Simulation summary

At the r2SCAN level, a carbon self-interstitial next to a carbon antisite on the silicon site in 4H-SiC (4H polytype, charge +1, Cs symmetry, local vibrational mode: the 4th highest of 7) (remark: may lie within the host's longitudinal optical band) shows a share of the mode's kinetic energy (on a C 1.48 Å from the defect's C, the higher in share of 2 such) of 0.26, a share of the mode's kinetic energy (on a C 1.48 Å from the defect's C, the lower in share of 2 such) of 0.21, a share of the mode's kinetic energy (on one of the defect's two C) of 0.15, a share of the mode's kinetic energy (on the other of the defect's two C) of 0.14, a share of the mode's kinetic energy (on a C 1.52 Å from the defect's C, the higher in share of 2 such) of 0.07 and a share of the mode's kinetic energy (on a C 1.52 Å from the defect's C, the lower in share of 2 such) of 0.07.